DFT results

PaKRb2Cl8 [P2/m]
functional: r2SCAN+rVV10
computed energy band gap: 0.59 eV

ZnRh2Mn [Fm-3m]
functional: r²SCAN
stiffness matrix element C11: 250 GPa
stiffness matrix element C12: 156 GPa
stiffness matrix element C44: 123 GPa

RhNiCaAs2 [P4/nmm]
functional: r²SCAN
plasma frequency ωp: 3.75 eV
r.m.s. Fermi speed: 3.74 ×10⁵ m/s
ρλ: 15.0 ×10⁻¹⁶ Ω m²
ħω_p,min: 2.55 eV
plasma frequency along the direction where it is highest: 4.22 eV
resistivity–mean free path product along the best axis: 11.9 ×10⁻¹⁶ Ω m²

Zn3Gd4Si5 [Pmm2]
functional: r²SCAN
resistivity–mean free path product along the worst axis: 38.2 ×10⁻¹⁶ Ω m²

Co(VO)2(PO4)2·4H2O [P-1]
functional: r2SCAN+U shifted to the HSE06 gap
refractive index in the long-wavelength limit: 1.70
high-frequency dielectric constant: 2.90
refractive index at 589 nm: 1.72
long-wavelength birefringence: 0.178
birefringence Δn at 589 nm: 0.191
Abbe number Vd: 44

Pt2LiNa2O6 [C2/m]
functional: r²SCAN
Pt spin moment magnitude (with SOC): 0.00 μ_B
total spin moment (SOC included): 0.00 μB per formula unit

SnNi2Ba [R-3m]
functional: r²SCAN
average volume per atom: 23.2 Å3/atom

Pd2CaSr7O12 [R32]
functional: r2SCAN shifted to the HSE06 gap
RI at 589 nm (polarization ⊥ c): 2.17
index of refraction along c at a wavelength of 589 nm: 2.22

CrTe3 [P21/c]
functional: r2SCAN+rVV10
Cr spin moment magnitude (with SOC): 3.12 μ_B

InYPo2 [R-3m]
functional: r2SCAN+rVV10
mean Bader atomic volume of yttrium: 17.6 Å³
mean Bader atomic volume of indium: 30.4 Å³
mean Bader atomic volume of polonium: 46.7 Å³

Cs2KBi2Cl9 [P321]
functional: HSE
computed direct gap Eg^dir: 4.10 eV
computed band gap including spin-orbit coupling: 2.95 eV
computed Eg^dir (with SOC): 3.10 eV

CuRhMgSr [R3m]
functional: r²SCAN
4d-projected electron count per Rh site in the occupied bands: 9.0
occupied Rh 4d band center relative to the Fermi level: -1.84 eV
3d-projected electron count per Cu site in the occupied bands: 9.8
occupied Cu 3d band center relative to the Fermi level: -2.86 eV

SrLaPdAu [Amm2]
functional: r²SCAN
resistivity–mean free path product along the worst axis: 22.6 ×10⁻¹⁶ Ω m²

Ag3Au4Zn2 [C2/m]
functional: r²SCAN
formation energy from the elements: -0.12 eV/atom

AlPt2Y2 [C2/c]
functional: r²SCAN
L*: 78
CIE 1976 a* coordinate: 1
CIELAB b* (+ yellow, − blue): 10
C*: 10

MnZn15 [P-6m2]
functional: r²SCAN
3d-projected electron count per Mn site in the occupied bands: 5.9
occupied Mn 3d band center relative to the Fermi level: -2.95 eV
3d-projected electron count per Zn site in the occupied bands: 10
occupied Zn 3d band center relative to the Fermi level: -8.12 eV